First-principles data

R-3 ZnPtF6(11-20) on R3c LiNbO3(11-20) by r²SCAN+rVV10 with HSE06 band edges => valence band step from LiNbO3 to ZnPtF6 -0.92 eV, conduction band step from LiNbO3 to ZnPtF6 -1.69 eV
film of rhombohedral YOF(0001) on tetragonal CuAlSe2(101) by r²SCAN+rVV10 with HSE06 band edges => valence band step from CuAlSe2 to YOF -2.86 eV, conduction band step from CuAlSe2 to YOF 1.49 eV
film of TiO2(100) (P4_2/mnm) on sodalite-type Ca4Al6O13(100) by r²SCAN+rVV10 with HSE06 band edges => valence band step from Ca4Al6O13 to TiO2 -0.80 eV, conduction band step from Ca4Al6O13 to TiO2 -3.02 eV
Pnma Li3PO4(101) on I41/amd NbBO4(100) by r²SCAN+rVV10 with HSE06 band edges => valence band step from NbBO4 to Li3PO4 -0.09 eV, conduction band step from NbBO4 to Li3PO4 3.58 eV
film of chalcopyrite MgGeAs2(110) on tetragonal AgAlSe2(110), fit 2 by r²SCAN+rVV10 (remark: this method missed its lab check) => valence band step from AgAlSe2 to MgGeAs2 0.53 eV, conduction band step from AgAlSe2 to MgGeAs2 -0.02 eV
film of tetragonal Sr3Ti2O7(001) on monoclinic Bi2Se3O10(100) by r²SCAN+rVV10 with HSE06 band edges => valence band step from Bi2Se3O10 to Sr3Ti2O7 1.22 eV
film of monoclinic MgV2O6(001) on tetragonal ScVO4(101) by r²SCAN+rVV10 with HSE06 band edges => valence band step from ScVO4 to MgV2O6 -0.03 eV, conduction band step from ScVO4 to MgV2O6 -0.19 eV
film of monoclinic Nb2O5(100) on cubic Mg2Sn(111) by r²SCAN+rVV10 with HSE06 band edges => valence band step from Mg2Sn to Nb2O5 -4.22 eV, conduction band step from Mg2Sn to Nb2O5 -0.15 eV
I-42d ZnSiAs2(110) on I-42d CuGaSe2(110) by r²SCAN+rVV10 (remark: not checked against measurements) => valence band step from CuGaSe2 to ZnSiAs2 -0.09 eV, conduction band step from CuGaSe2 to ZnSiAs2 0.66 eV
film of trigonal La2O2S(0001) on cubic HfO2(111) by r²SCAN+rVV10 with HSE06 band edges => valence band step from HfO2 to La2O2S 0.77 eV, conduction band step from HfO2 to La2O2S -0.58 eV
film of tetragonal AgGaSe2(110) on orthorhombic SrSnO3(001) by r²SCAN+rVV10 with HSE06 band edges => valence band step from SrSnO3 to AgGaSe2 2.34 eV, conduction band step from SrSnO3 to AgGaSe2 0.15 eV
film of SiO2(001) (P4_12_12) on zircon-type ThSiO4(110) by r²SCAN+rVV10 with HSE06 band edges => valence band step from ThSiO4 to SiO2 -0.55 eV, conduction band step from ThSiO4 to SiO2 0.20 eV
film of orthorhombic CaB2O4(001) on monoclinic SrBi2O4(100) by r²SCAN+rVV10 with HSE06 band edges => valence band step from SrBi2O4 to CaB2O4 -1.06 eV, conduction band step from SrBi2O4 to CaB2O4 2.63 eV
film of monoclinic BiVO4(010) on cubic C(100) by r²SCAN+rVV10 with HSE06 band edges => valence band step from C to BiVO4 -1.96 eV, conduction band step from C to BiVO4 -4.13 eV
P-4m2 HgCdTe2(100) [zincblende (110)] on Fm-3m SrO(100) by r²SCAN+rVV10 with HSE06 band edges => valence band step from SrO to HgCdTe2 1.72 eV, conduction band step from SrO to HgCdTe2 -2.62 eV
P-4m2 InGaSb2(112) [zincblende (110)] on I-42d CuInTe2(110), fit 2 by r²SCAN+rVV10 with HSE06 band edges (remark: not checked against measurements) => valence band step from CuInTe2 to InGaSb2 0.46 eV, conduction band step from CuInTe2 to InGaSb2 -0.25 eV